First-principles data

DFT (PBEsol) gives a Co atom occupying a Pd lattice site (Co(Pd)) in Ba4PdP2 [I-42d] (1 in 4) (remark: doubtful) a substitution energy E_sub of 3.00 eV.

r2SCAN meta-GGA gives a (001)-oriented ZrIn2 surface [I4_1/amd] (20.3 Å film) a surface energy per unit area of 1.10 J m-2.

r2SCAN+rVV10 gives a (100)-oriented MgLaPd2Al surface [P4/nmm] (12.8 Å film) a surface energy per unit area of 1.25 J m-2.

DFT (PBEsol) predicts that the (001) surface of TlFeBr4 [Pnna] (10.1 Å film) (remark: not the ground state) has a total magnetic moment per atom of 0.83 μ_B/atom.

rev-vdW-DF2 predicts that a neutral Al vacancy (V(Al)) (next to 4 Al, 2 Ir and 6 Pt) in IrPt2Al3 [I4/mmm] (24-atom cell) has an electronic density of states near the Fermi level (within about 0.4 eV) of 0.223 states/eV per atom.

r2SCAN meta-GGA predicts that SrZrPd2 [P4/mmm] has a lattice constant a of 3.441 angstrom, a unit-cell parameter c of 7.454 angstrom, a ρ_calc of 7.370 g/cm^3, an average distance from each atom to its closest neighbor of 2.952 angstrom and a shortest interatomic distance of 2.820 angstrom.

r2SCAN meta-GGA gives an Au atom occupying a Ta lattice site (Au(Ta)) in tantalum(V) oxide [Cmmm] (1 in 8) a lattice constant a of 3.869 angstrom, a cell length b of 12.95 angstrom, a unit-cell parameter c of 3.844 angstrom, a ⟨dNN⟩ (dopant site, 6-fold coordination) of 1.977 angstrom and a change in average atomic volume of -0.200 %.

DFT-LDA gives a (11-20)-oriented BaPdZnAl surface [R3m] (4.4 Å film) (remark: doubtful: it includes the strain energy of another functional's geometry) a surface energy per unit area of 1.00 J m-2.

DFT (PBEsol) gives Cr6GaGe [Pm-3] a calculated Eg of 0.00 eV.

HISS gives Y4Pd3Ge [Pmm2] an electronic density of states near the Fermi level (within about 0.4 eV) of 0.522 states/eV per atom.

r2SCAN meta-GGA predicts that the (0001) surface of PtNi2Cu3 [R-3m] (12.5 Å film) has an electronic density of states near the Fermi level (within about 0.2 eV) of 0.616 states/eV per atom and a largest single-site spin moment (m_max) of 0.759 μ_B.

HSE06 hybrid DFT gives a (010)-oriented bismuth trioxide surface [Pbcn] (10.4 Å film) an electron affinity χ of 2.03 eV.

HSEsol predicts that a (11-20)-oriented CoAuIn surface [P3m1] (6.7 Å film) has an electronic density of states near the Fermi level (within about 0.2 eV) of 0.277 states/eV per atom, a spin polarization ratio near the Fermi energy of -5.44 % and a largest single-site spin moment (m_max) of 1.994 μ_B.

HSE06 hybrid DFT predicts that a neutral Fe vacancy (V(Fe)) in InCuFe2Se4 [I-42m] (32-atom cell) has a calculated largest gap near EF of 1.289 eV, a calculated gap between the highest occupied and lowest unoccupied levels of 1.289 eV, a total magnetization of the cell of 6 μ_B and a largest single-site spin moment (m_max) of 3.849 μ_B.

HSE12 gives a (100)-oriented Fe2Pd8Ag surface [C2/m] (6.6 Å film) an electronic density of states near the Fermi level (within about 0.2 eV) of 0.237 states/eV per atom and a spin polarization ratio near the Fermi energy of -29.90 %.

HSEsol+SOC gives a (11-20)-oriented BaRhCu2 surface [R3m] (8.6 Å film) an electronic density of states near the Fermi level (within about 0.2 eV) of 0.372 states/eV per atom.